compound & symmetry & case & functional & remark & formation energy [eV] \\
\hline
C$_3$GeSi$_4$ & P-43m & V$_{Ge}^{0}$, 32-atom host supercell, chemical potentials taken from the elemental phases & DFT-PBE & - & 1.1 \\
2H-WS2 & P63/mmc & neutral S vacancy, under +2% of biaxial strain in the (0001) plane, 24-atom cell, W-rich & DFT-PBE & doubtful: it includes the strain energy of another functional's geometry & 1.9 \\
Al$_2$As$_5$Ga$_5$P$_2$ & Cm & V$_{Ga}^{0}$ (site 5 of 5), 42-atom host supercell, chemical potentials taken from the elemental phases & revPBE+D3(BJ) & doubtful: it includes the strain energy of another functional's geometry & 4.4 \\
ordered Sn$_{0.25}$Ge$_{0.375}$Si$_{0.375}$ & Pm & Ge$_{Si}^{0}$ (next to 1 Ge and 3 Sn), 32-atom host supercell, chemical potentials taken from the elemental phases & DFT-PBE & - & -0.1 \\
O$_6$SnSr$_2$Ti & I4/m & V$_{Sr}^{0}$, 30-atom host supercell, chemical potentials taken from the elemental phases & MACE-MPA-0 (machine-learned potential) & - & 8.4 \\
galena (PbS) & Fm-3m & neutral S-on-Pb antisite, 32-atom cell, S-rich & DFT (r2SCAN) & - & 1.8 \\
GeO & P4/nmm & V$_{Ge}^{0}$, in the germanium-rich limit, using a cell of 32 atoms & rev-vdW-DF2 & doubtful: the cell's symmetry or starting geometry may have kept it from a lower structure & 1.7 \\
F$_2$NbS & P4/mmm & S$_{i}^{0}$, 32-atom host supercell, chemical potentials taken from the elemental phases & DFT-PBE & - & -0.4 \\
A15 GeTa$_3$ & Pm-3n & V$_{Ge}^{0}$, in the tantalum-rich limit, using a cell of 32 atoms & PET-OMAD-S (machine-learned potential) & - & 3.4 \\
cubic K$_2$O$_3$Sn$_2$ & - & K$_{i}^{0}$, 28-atom host supercell, chemical potentials taken from the elemental phases & SevenNet-0 (machine-learned potential) & - & 1.5 \\
PtRh & P4/mmm & Pt$_{Rh}^{0}$, in the rhodium-rich limit, using a cell of 32 atoms & PET-OMat-S (machine-learned potential) & - & 0.1 \\
CuAu-I ordered In$_{0.5}$Ga$_{0.5}$As & - & V$_{Ga}^{0}$, 32-atom host supercell, chemical potentials taken from the elemental phases & PET-OMAD-S (machine-learned potential) & - & 2.9 \\
Ba$_3$Si$_4$ & P4$_2$/mnm & Ba$_{i}^{0}$, in the barium-rich limit, using a cell of 28 atoms & DFT-PBE & doubtful: it includes the strain energy of another functional's geometry & 2.3 \\
BiSbTe3 & C2/m & neutral Te vacancy (next to 6 Sb), 30-atom cell, from the pure elements & PBE+D3(BJ) & - & 2.0 \\
ordered Mg$_{0.75}$Zn$_{0.25}$O & R-3m & Mg$_{Zn}^{0}$, 32-atom host supercell, chemical potentials taken from the elemental phases & DFT (r2SCAN) & doubtful: it includes the strain energy of another functional's geometry & -2.9 \\
TiPtSi & Pnma & neutral Ti vacancy, 24-atom cell, from the pure elements & PW91 & doubtful: it includes the strain energy of another functional's geometry & 2.9 \\